Calculated properties

Calculations on Sr on Hf's site in HfO2 (Pca21) (charge -1, spin 1/2, about C1 symmetry, nucleus: O with 1 O at 2.07 Å, 2 Hf at 2.08 Å and 1 Sr at 2.33 Å, with the most spin) with r2SCAN on HSE06 geometries (remark: this charge is never the stable one; the electron may be partly the host's own) yield a quadrupole coupling eQVzz/h of ¹⁷O of -9.02 MHz and a net spin on the atom (in its Voronoi cell) of 0.559 electrons.
With r2SCAN on HSE06 geometries, we obtain for the vacancy–nitrogen complex (V_Al–N_O) in theta-alumina (charge -2, spin 1, on the Al site with 4 O at a mean 1.77 Å and the O site with 3 Al at a mean 1.83 Å, about Cs symmetry, nucleus: O with 3 Al at 1.76 to 1.85 Å, 2.7 Å from the atom with the most spin, mean of 2 alike) a quadrupole coupling eQVzz/h of ¹⁷O of 3.90 MHz and a net spin on the atom (in its Voronoi cell) of 0.024 electrons.
Calculations on zinc at the hafnium position (Zn_Hf) in ordered Hf0.5Zr0.5O2 (Pc) (polar orthorhombic phase, Hf and Zr in alternate (001) planes, charge -1, spin 1/2, about C1 symmetry, nucleus: O with 2 Hf at 2.02 to 2.22 Å and 1 Zr at 2.17 Å, 2.59 Å from the atom with the most spin) with r2SCAN on HSE06 geometries (remark: this charge is never the stable one) yield a quadrupole coupling eQVzz/h of ¹⁷O of 1.76 MHz and a net spin on the atom (in its Voronoi cell) of 0.095 electrons.
With r2SCAN on HSE06 geometries, we obtain for the nitrogen–aluminum complex (N_O–Al_Ge) in rutile germanium dioxide (P4_2/mnm) (charge +1, spin 1/2, about C1 symmetry, nucleus: O with 3 Ge at 1.88 to 1.92 Å, 2.98 Å from the atom with the most spin) (remark: this charge is never the stable one) a quadrupole coupling eQVzz/h of ¹⁷O of 7.83 MHz and a net spin on the atom (in its Voronoi cell) of 0.010 electrons.
With r2SCAN on HSE06 geometries, we obtain for the hydrogen–lithium complex (H_i–Li_Ga) in beta-gallium oxide (C2/m) (charge 0, spin 1/2, on the Ga site with 4 O at a mean 1.84 Å, about C1 symmetry, nucleus: O with 3 Ga at 1.85 to 2.00 Å, 2.5 Å from the atom with the most spin) a quadrupole coupling eQVzz/h of ¹⁷O of 2.55 MHz and a net spin on the atom (in its Voronoi cell) of 0.170 electrons.
Calculations on the vacancy–magnesium complex (V_O–Mg_Ti) in tetragonal strontium titanate (I4/mcm) (charge +1, spin 1/2, on the O site with 4 Sr and 2 Ti at a mean 2.49 Å, about C1 symmetry, nucleus: O with 2 Ti at 1.95 to 2.23 Å and 3 Sr at 2.63 to 2.89 Å, with the most spin, mean of 2 alike) with r2SCAN on HSE06 geometries (remark: this charge is never the stable one; some of the distortion may be the host's own) yield a quadrupole coupling eQVzz/h of ¹⁷O of -6.13 MHz and a net spin on the atom (in its Voronoi cell) of 0.423 electrons.
Calculations on the fluorine–boron complex (F_O–B_Si) in zircon-type hafnium silicate (charge +1, spin 1/2, about Cs symmetry, nucleus: O with 1 Si at 1.63 Å and 2 Hf at 2.09 to 2.34 Å, 2.85 Å from the atom with the most spin, mean of 2 alike) with HSE06 hybrid DFT (remark: the sign means little, as η is near 1) yield a quadrupole coupling eQVzz/h of ¹⁷O of 2.81 MHz and a field-gradient asymmetry η of 0.99.
Calculations on carbon at the oxygen position (C_O) in bixbyite indium oxide (Ia-3) (charge +3, spin 1/2, about C1 symmetry, nucleus: O with 4 In at 2.16 to 2.24 Å, 3.35 Å from the atom with the most spin) with r2SCAN on HSE06 geometries (remark: this charge is never the stable one) yield a quadrupole coupling eQVzz/h of ¹⁷O of 1.51 MHz and a net spin on the atom (in its Voronoi cell) of 0.059 electrons.